* L12 TiPt3, (311)-oriented surface, 4.7 Å thick layer: r2SCAN+SOC (remark: doubtful: it includes the strain energy of another functional's geometry) surface energy per unit area 2.22 J/m2
* LaYPt2 (Amm2): WC (remark: doubtful: it includes the strain energy of another functional's geometry) ΔH_f -1.15 eV per atom
* Ba2Au6ZnGa (R-3m): r2SCAN meta-GGA unit-cell edge length a 6.875 Å, cell parameter along the c axis 17.85 Å, calculated density 10.85 g/cm³, mean nearest-neighbour distance 2.723 Å, shortest interatomic contact 2.522 Å
* Pt2Pd8Bi (P-1), neutral Pd vacancy (site 3 of 4), 33-atom cell: DFT (PBEsol) DOS near E_F (about ±0.4 eV) 1.191 states/eV per atom
* Ba2Sr3Pd (Immm), (100)-oriented surface, 8.8 Å thick layer: HSE12 work function 2.47 eV
* AgCo2NiF8, (010) slab, ≈10-Å-thick layer with the outermost F substituted by Cl, indices in the ordered crystal's lattice basis: HISS maximum atom-resolved spin moment 2.963 μ_B
* Ba2Cu4GeSb3 (P-4m2), neutral Cu vacancy (site 3 of 3), calculated in a cell of 30 atoms: AM05 DOS near E_F (about ±0.4 eV) 0.376 states/eV per atom
* UCuSb2 (P4/nmm), (100)-oriented surface, 4.3 Å thick layer: optB86b-vdW+SOC total magnetic moment per atom 0.32 μB/atom
* La6GeBi2Te3 (C2/m), neutral Bi self-interstitial, calculated in a cell of 36 atoms: HISS DOS near E_F (about ±0.4 eV) 0.293 states/eV per atom
* Sn3Te4 (R-3m), neutral Ne interstitial, calculated in a cell of 28 atoms: vdW-DF2 (remark: doubtful) DOS near E_F (about ±0.4 eV) 0.672 states/eV per atom
* YZnAsO (R-3m), (11-20) surface, 9.8 Å film: r2SCAN+D3(BJ)-ATM ionisation energy 4.16 eV
* Sr4Zn3SF13 (Pm), dopants on nearby sites: vdW-DF-cx (remark: doubtful: it includes the strain energy of another functional's geometry) E(pair) − E(isolated defects) -0.953 eV
* ordered Zr0.5Ti0.5O2 (P2/c), (010)-oriented surface, 5.1 Å thick layer: PBEsol+U (remark: doubtful: it includes the strain energy of another functional's geometry) surface energy per unit area 0.75 J/m2
* Mg2Ir5B2As (P4/mbm), neutral As antisite on the Mg site, vs. pure elements, 40 atoms/cell: HSE06 hybrid DFT (remark: doubtful: it includes the strain energy of another functional's geometry) defect formation energy 3.11 eV
* ordered Cs1.5K0.5AgSb0.5As0.5 (Pm): HSE06 hybrid DFT calculated density 4.559 g/cm³, mean nearest-neighbour distance 3.146 Å, unit-cell edge length a 6.748 Å, unit-cell edge length b 6.645 Å, cell parameter along the c axis 7.217 Å, lattice angle β of the conventional cell 106.9 degrees
* Mn3Al2B2 (Cmmm), (100)-oriented surface, 7.1 Å thick layer: r2SCAN meta-GGA surface energy per unit area 2.29 J/m2
* ordered Hf0.2Ti0.8N (I4/mmm), (110)-oriented surface, 4.3 Å thick layer: HSE06 hybrid DFT work function 2.40 eV
* Mg2SeI2 (P-3m1), free-standing 2D crystal, thickness of 3 layers: rVV10 electron affinity (EA) 3.88 eV
* LaPt4Zn (F-43m), Ni substituting for Pt, 1 in 16: r2SCAN meta-GGA unit-cell edge length a 7.595 Å, average nearest-neighbor distance at the 6-coordinate dopant site 2.555 Å, relative variation of the volume per atom -0.776 %
* TaRh (P4/nmm), (001)-oriented surface, 6.0 Å thick layer: PBEsol+SOC (remark: doubtful) DOS near E_F (about ±0.2 eV) 1.392 states/eV per atom
* Ca2SnO4 (Imma), In substituting for Sn, 1 in 4: DFT-LDA (remark: doubtful: the moment doesn't fit the electron count, so bands are partly filled on this k-mesh) M_tot per cell 0.647 μ_B, maximum atom-resolved spin moment 0.079 μ_B
* Hf3Ru2Pd, (101) slab, film thickness ~12 Å, {310}-oriented with respect to the parent cubic axes, Co in place of the outermost Ru: HSE12s total magnetic moment per atom 0.13 μB/atom
* NiCuAl2 (Fm-3m), Li dopant on a Cu site, 1 out of 8: r2SCAN meta-GGA unit-cell edge length a 5.813 Å, average nearest-neighbor distance at the 8-coordinate dopant site 2.521 Å, relative variation of the volume per atom 0.177 %
* MnNb2S4Se2 (P3m1), Zr substituting for Nb (site 2 of 2), 1 in 8: HSE06 hybrid DFT (remark: not the ground state) M_tot per cell 11.73 μ_B, maximum atom-resolved spin moment 3.821 μ_B
* GeBi2S4 (R-3m), free-standing 2D crystal, thickness of 2 layers: DFT-LDA calculated bandgap 0.74 eV
* Y6RhZn5 (C2/m): BEEF-vdW DOS near E_F (about ±0.4 eV) 0.719 states/eV per atom
* Ti5Si3 (I4/mcm), neutral C interstitial, 32-atom cell: BEEF-vdW DOS near E_F (about ±0.4 eV) 0.973 states/eV per atom
* TaNi (P4/nmm): r2SCAN+rVV10 cell volume per atom 14.1 Å3/atom
* Hf2TaS3Se3 (R3), free-standing 2D crystal, 1L: rVV10 ΔH_f -1.17 eV per atom
* La2PdIn2 (C2/m): r2SCAN+SOC ΔH_f -0.72 eV per atom
* NiCo2Ge2 (P-6m2), (11-20) surface, 3.9 Å film: HSE06 hybrid DFT (remark: not the ground state) work function 4.73 eV
* Ti8Ru6CuAg (Fmm2): DFT (PBEsol) cell volume per atom 14.4 Å3/atom